Simulation summary

- Mo4S3Se3Te2 (space group Cm), neutral S vacancy (site 3 of 3), 24-atom cell, from the pure elements: HSE06+D3(BJ) (remark: doubtful: it includes the strain energy of another functional's geometry) formation energy 4.10 eV
- Mg₄In₂N (space group I4₁/amd), neutral Vac_{Mg} (11-fold site), vs. pure elements, 28 atoms/cell: HSE (remark: doubtful: it includes the strain energy of another functional's geometry) formation energy 1.40 eV
- Ta₃Nb₅P₈ (space group Amm2), neutral Vac_{P} (site 3 of 6), vs. pure elements, 32 atoms/cell: rev-vdW-DF2 (remark: doubtful: it includes the strain energy of another functional's geometry) formation energy 4.31 eV
- Sn3Si4Ge7 (space group Imm2), neutral Si-on-Sn antisite (site 1 of 3), 28-atom cell, from the pure elements: optB88-vdW (remark: doubtful: it includes the strain energy of another functional's geometry) formation energy -0.40 eV
- W₂Mo₂Ir₃Pt (space group Pmm2), neutral Vac_{Mo}, vs. pure elements, 32 atoms/cell: r²SCAN formation energy 3.14 eV
- NbW₂MoSe₈ (space group Cm), neutral Nb_{W} (site 2 of 2), vs. pure elements, 24 atoms/cell: r2SCAN+SOC (remark: doubtful: it includes the strain energy of another functional's geometry) formation energy -1.11 eV
- Ti₃Ag₄ (space group I4/mmm), neutral Ag_{Ti} (next to 6 Ag and 8 Ti), Ag-rich environment, 35 atoms per supercell: OFR2 (remark: doubtful: it includes the strain energy of another functional's geometry) formation energy 1.10 eV
- In₄PAs₂Sb (space group P4̄2m), neutral Vac_{P}, vs. pure elements, 32 atoms/cell: SOGGA (remark: doubtful: it includes the strain energy of another functional's geometry) formation energy 2.14 eV
- ScRhCuSi₂ (space group I4̄m2), neutral Cu_{Rh}, vs. pure elements, 25 atoms/cell: vdW-DF-C09 (remark: doubtful: it includes the strain energy of another functional's geometry) formation energy 1.00 eV
- NiTeS, neutral Vac_{S} in a sheet, vs. pure elements, 36 atoms/cell: PET-OMat-S (machine-learned potential) formation energy 0.22 eV
- La₃Cu₈Zn (space group P3m1), neutral Vac_{La} (next to 12 Cu and 4 La), vs. pure elements, 36 atoms/cell: GGA-PBEsol formation energy 0.88 eV
- Sc₄BiAsSe₂ (space group P2/m), neutral Vac_{Sc} (next to 1 As, 2 Bi and 3 Se), vs. pure elements, 32 atoms/cell: SevenNet-l3i5 (machine-learned potential) formation energy 1.80 eV
- NbPt₇ (space group C2/m), neutral Hᵢ, Pt-rich environment, 32 atoms per supercell: BEEF-vdW (remark: doubtful: it includes the strain energy of another functional's geometry) formation energy 0.92 eV
- Pd14ZnAs (space group Amm2), neutral Pd vacancy (site 6 of 7), 32-atom cell, from the pure elements: HSE (remark: doubtful: it includes the strain energy of another functional's geometry) formation energy 1.15 eV
- Mn₂Zn₅Ga (space group Pbam), neutral Vac_{Mn}, vs. pure elements, 32 atoms/cell: r²SCAN formation energy 1.02 eV
- TiRu₄Al₃ (space group I4/mmm), neutral Vac_{Al} (site 1 of 2), vs. pure elements, 32 atoms/cell: GGA-PBEsol formation energy 5.13 eV